The reaction Hf* + 4 F* + Hdmae(g) → Hf vacancy + HfF3(dmae)(g) + HF(g) (dmae = 2-dimethylaminoethoxide) at a top Hf atom (originally bonded to already come out onto the surface, 6.3 Å from its site, and has 6 F) on fluorinated monoclinic HfO2(-111), with 18.3 F per nm² (in a rebuilt form of the surface, 1.31 nm² cell) was studied in ωB97M-V//r²SCAN+rVV10 (remark: r2SCAN+rVV10 missed its lab check on which materials etch; the surface has many rebuilt forms, and lower ones may exist; the surface is metastable, as it has a lower form), where its overall reaction energy per removed atom equals 2.56 eV.
The reaction Sr* + 2 F* + CH3OH(g) → Sr vacancy + SrF(OCH3)(g) + HF(g) at a top Sr atom (originally bonded to 7 F) on SrF2 surface with (111) orientation (1.29 nm² cell) was studied in RPBE//r²SCAN+rVV10 (remark: r2SCAN+rVV10 missed its lab check on which materials etch), where its overall reaction energy per removed atom equals 5.78 eV.
Within RPBE//r²SCAN+rVV10, the reaction In* + 3 F* + 3 HNMe2(g) → In vacancy + In(NMe2)3(g) + 3 HF(g) at a top In atom (originally bonded to 6 F) on InF3 surface with (01-12) orientation (1.17 nm² cell) (remark: r2SCAN+rVV10 missed its lab check on which materials etch) is found to have an overall reaction energy per removed atom of 5.46 eV.
Within RPBE//r²SCAN+rVV10, the reaction Al* + 3 F* + Si(CH3)3(OCH3)(g) → Al vacancy + AlF2(OCH3)(g) + SiF(CH3)3(g) at a top Al atom (originally bonded to 3 O and 3 F) on fluorinated α-Al2O3(0001), with 15.3 F per nm² (1.37 nm² cell) (remark: r2SCAN+rVV10 missed its lab check on which materials etch) is found to have an overall reaction energy per removed atom of 2.35 eV.